Calculated properties

## monoclinic GeC in Cm, point defect Al_Ge (site 5 of 5), sublattice concentration 1/15
DFT-LDA results
remark: doubtful: it includes the strain energy of another functional's geometry
substitution energy: 0.33 eV

## trigonal Ge3Si in P3m1, point defect Sb_Ge (site 6 of 9), sublattice concentration 1/27
SevenNet-0 (machine-learned potential) results
substitution energy: 0.34 eV

## trigonal S in P3221, point defect As_S, sublattice concentration 1/27
PBE+D3(BJ) results
remark: doubtful: it includes the strain energy of another functional's geometry
substitution energy: 0.85 eV

## Al2AsSb in R3m, Sn substituting for Sb, 1 in 7
DFT-LDA results
remark: doubtful: it includes the strain energy of another functional's geometry
substitution energy: 1.16 eV

## monoclinic FeCoNi2B4 in Pm, point defect Mn_Fe, sublattice concentration 1/4
DFT-LDA results
substitution energy: 0.10 eV

## epsilon-GaTe, point defect Pb_Ga (site 1 of 2), sublattice concentration 1/16
PBE+D3(BJ) results
substitution energy: 1.31 eV

## Zr2GeSiO8 in I-4, Hf substituting for Zr (site 2 of 2), 1 in 4
GGA-PBEsol results
remark: doubtful: it includes the strain energy of another functional's geometry
substitution energy: -0.29 eV

## NiSi2 in Fm-3m, Ge substituting for Si, 1 in 16
PET-MAD-S 1.6 (machine-learned potential) results
substitution energy: 0.53 eV

## lautite (CuAsS) in Pnma, point defect Co_Cu, sublattice concentration 1/8
GGA-PBEsol results
remark: doubtful: it includes the strain energy of another functional's geometry
substitution energy: 0.37 eV

## GeSi2O6 in C2, Al substituting for Si, 1 in 8
PET-OMat-S (machine-learned potential) results
substitution energy: 1.66 eV

## rock-salt HfC in Fm-3m, vanadium incorporated on the Hf sublattice, sublattice concentration 1/16
PET-MAD-S 1.6 (machine-learned potential) results
substitution energy: 1.69 eV

## tetragonal NiCu2Li in P4/mmm, point defect Ga_Li, sublattice concentration 1/8
r2SCAN+rVV10 results
substitution energy: -1.26 eV